First-principles data

At the DFT (PBEsol) level, tetragonal Zr₃Pt₄As₄ (space group I4̄2m) (on the lattice of Zr3Pt4Sb4) shows a shear modulus (Hill average) of 33.49 GPa, a Young's modulus (Hill average) of 86.83 GPa, an elastic constant C11 of 102.8 GPa, an elastic constant C12 of 57.35 GPa, an elastic constant C13 of 53.96 GPa and an elastic constant C33 of 103.9 GPa.

According to MACE-MPA-0 (machine-learned potential), CuGa2PS2 (space group I-4m2) has a shear modulus (Hill average) of 31.22 GPa, a Young's modulus (Hill average) of 81.84 GPa, an elastic constant C11 of 131.4 GPa, an elastic constant C12 of 33.13 GPa, an elastic constant C13 of 58.50 GPa and an elastic constant C33 of 88.46 GPa.